dissociation of adsorbed Mo(CO)2 into adsorbed Mo(CO) and CO on the Si-terminated Mo5Si3(110) surface / optB88-vdW//rev-vdW-DF2 (remark: the same calculation in rev-vdW-DF2 missed its lab check; only an estimate, as no saddle converged) / activation barrier from the adsorbed reactant 0.66 eV
ZnTe (F-43m), in shear on (111) along [-1-12], other stresses relaxed / RPBE (remark: the same calculation in r2SCAN missed its lab check) / ideal shear strength (first peak of the true stress) 4.98 GPa
amorphous In-Ga-Zn oxide (In:Ga:Zn = 2:1:3), In atom (neighbours O at 2.10, 2.10, 2.11, 2.14 and 2.28 Å; nearest metal In at 3.11 Å; 2.84 Å from the defect) at an O vacancy (charge +2; the missing O was bonded to 2 In and 1 Zn; nearest metals Zn at 2.3 Å, In at 2.3 Å, In at 2.8 Å, In at 3.1 Å and In at 3.2 Å) / LAK ΔSCF on r²SCAN geometries (remark: not checked against measurements; a learned potential made the glass; without the cell's charged background, about 0.2 eV higher per unit of positive charge) / core-level In 3d binding-energy shift (relative to its element's mean in the defect-free film) 0.34 eV
interstitial H in non-crystalline In-Sn oxide of metal ratio In:Sn = 5:1, site-averaged, EF at the CBM, relative to ½H2 / DD-PBE0 (remark: a learned potential made the glass; not checked against measurements; some of its traps are shallow in r2SCAN, and may ionise in a larger cell) / formation energy (charge -1) 0.78 eV
the gas-phase dissociation TiCl2(OMe)2 → TiCl(OMe)2 + Cl / CCSD(T)//ωB97X-D3(BJ) (remark: not checked against measurements; some of this molecule's thresholds have a large triples correction) / bond dissociation energy at 0 K 4.23 eV
the reaction SiH3Cl* → SiH3* + Cl* on Si-terminated Mo3Si(110) precovered with 5.9 I per nm², 1.35 nm² cell / r²SCAN+rVV10//rev-vdW-DF2 (remark: the same calculation in rev-vdW-DF2 missed its lab check on clean surfaces' barriers; it binds differently on the clean surface) / energy of the transition state less that on the clean surface, both relative to the gas 2.67 eV
theta-aluminum(III) oxide, Au interstitial defect (Au_i), lowest-energy state along the hop path / GGA-PBEsol (remark: a rival form or path lies close; not checked against measurements) / lowest principal value of the elastic dipole (positive if it expands the crystal) (charge +1, Fermi level at the valence band top) 17.1 eV / middle principal value of the elastic dipole (positive if it expands the crystal) (charge +1, Fermi level at the valence band top) 23.2 eV / highest principal value of the elastic dipole (positive if it expands the crystal) (charge +1, Fermi level at the valence band top) 29.9 eV
atomic B on the stepped Rh(211) surface, 1.4 B atoms/nm², most stable site / rev-vdW-DF2 / largest displacement of a host atom 0.13 Å / strain energy of the host lattice 0.21 eV
Ga substituting for Zr in amorphous Ni50Zr50, averaged over the different sites / RPBE on r²SCAN geometries (remark: not checked against measurements; a learned potential made the glass; only 2 sites gave a value) / substitution energy (against bulk Ga and bulk Zr) -0.48 eV
SiHI3 surface species on C54-TiSi2(131) with Si and Ti in the outermost layer (axis lengths a < b < c) / detailed balance with unit sticking on rev-vdW-DF2 (remark: this method missed its lab check on binding energies; some starts fell apart, so it may be short-lived) / log10 of the desorption rate constant in s⁻¹ (200 °C) -14.0 / log10 of the desorption rate constant in s⁻¹ (300 °C) -8.7 / log10 of the desorption rate constant in s⁻¹ (400 °C) -5.0
In replacing Hf near the interface of an amorphous HfO2 layer on amorphous InGa3Zn2O8, 5.7 Å deep in the a-HfO2 layer measured from interface 2, bonded to 7 O / HSE (remark: one site in one model; a metastable level; involves a charge at which the stack's own anions bond to each other; not converged with the cell's size; this method missed its lab check; includes rebonding) / mass-weighted displacement ΔQ between the charge states (+1/0) 11.3 amu^½ Å
the reaction CH3CCHCCH3* → CH3CCHCCH2* + H* on Al-terminated NiAl(100) / RPBE//rev-vdW-DF2 (remark: not checked against measurements) / reaction energy (each species adsorbed separately) 0.21 eV